Calculations on a (11-20)-oriented surface of rhombohedral TaYC2 in R-3m, #166 (film thickness 6.5 Å) with PBE yield a work function of 3.03 eV. Calculations on a (11-20)-oriented surface of hexagonal CuIr in P-6m2, #187 (film thickness 6.6 Å) with WC yield a work function of 4.79 eV. Calculations on a (110)-oriented surface of L21 AlAu2Mn (film thickness 9.0 Å) with PBE yield a work function of 4.62 eV. Calculations on a free-standing 2D crystal of hexagonal NbSeTe in P6_3mc, #186 (1-layer) with rev-vdW-DF2 (remark: doubtful) yield a work function of 5.23 eV. Calculations on a free-standing 2D crystal of 1T-titanium diselenide (4L) with LDA yield a work function of 5.63 eV. Calculations on the (110) surface of Li3Au in Fm-3m (6.6 Å film) with PBEsol yield a work function of 3.46 eV. With PBE, we obtain for a free-standing 2D crystal of PtTiS3Te (remark: doubtful) a work function of 4.47 eV. Calculations on a (010)-oriented surface of MoPt2-type Pt2V in Immm, #71 (film thickness 7.6 Å) with revPBE yield a work function of 4.64 eV. Calculations on the (110) surface of NbRh in P4/mmm (10.0 Å film) with r²SCAN yield a work function of 4.35 eV. With PBE+D3(BJ), we obtain for a cadmium-for-thallium substitution in a sheet of GaTlSSe (11.1% Cd-doped) (remark: doubtful) a work function of 5.33 eV. With WC, we obtain for a (110)-oriented surface of bcc tantalum metal (film thickness 9.3 Å) a work function of 4.88 eV. As measured, it has a work function of 4.75 eV (single crystal, (110) face, thermionic emission). With PBEsol, we obtain for a (010)-oriented surface of orthorhombic lithium tantalate (LiTaO3) in Cmcm, #63 (film thickness 3.8 Å) a work function of 5.56 eV. Calculations on a (100)-oriented film of SnAg3 (approximately 7 Å thick, with Ni on the outermost Ag sites) with LDA yield a work function of 4.78 eV. With rev-vdW-DF2, we obtain for a free-standing 2D crystal of rhombohedral NiClI in R3m, #160 (2L) (remark: doubtful) a work function of 6.28 eV. Calculations on a (110)-oriented surface of tetragonal ordered Hf0.5Zr0.5C in P4/mmm, #123 (film thickness 7.0 Å) with PBEsol yield a work function of 3.91 eV. With r²SCAN, we obtain for a (001)-oriented surface of B20 AlPt (film thickness 4.9 Å) a work function of 4.71 eV.